{"compound": "tetragonal intermetallic CaNi4Ga2", "space_group": "P4_2/mnm, #136", "method": "r2SCAN", "volume [Å^3/atom]": 14.0}
{"compound": "monoclinic Rb3PrBi2Se6 (rubidium praseodymium bismuth selenide)", "space_group": "C2/m, #12", "method": "r²SCAN+rVV10", "valence-band separation Ev1 − Ev2 [eV]": 0.09}
{"compound": "monoclinic Na2FeRhO4 (sodium iron rhodium oxide)", "space_group": "P2/m, #10", "method": "r²SCAN+U shifted to the HSE06 gap", "index of refraction at 589 nm for light polarized perpendicular to the ab-plane": 2.04, "real part of the refractive index for E ∥ b at 589 nm": 2.39, "RI at 589 nm (along a)": 2.47}
{"compound": "BiSb2As", "space_group": "R3m", "method": "r²SCAN+rVV10", "interband imaginary permittivity ε″ at 0.5 eV": 6.3, "interband imaginary permittivity ε″ at 0.75 eV": 20, "interband imaginary permittivity ε″ at 1 eV": 23, "interband imaginary permittivity ε″ at 1.25 eV": 23, "interband imaginary permittivity ε″ at 1.5 eV": 22, "interband imaginary permittivity ε″ at 2 eV": 31}
{"compound": "tetragonal TiMnCo2Rh2Al2", "space_group": "P-4m2, #115", "method": "r2SCAN", "net magnetization [μB/atom]": 0.63}
{"compound": "RaThAs2", "space_group": "R-3m", "method": "r²SCAN+rVV10", "CBM effective mass [m₀]": 0.29}
{"compound": "TiRhSi", "space_group": "Pnma", "method": "r2SCAN", "volume [Å^3/atom]": 14.3}
{"compound": "rhombohedral intermetallic La2Mg16In", "space_group": "R3m, #160", "method": "r2SCAN", "formation enthalpy [eV atom⁻¹]": -0.13}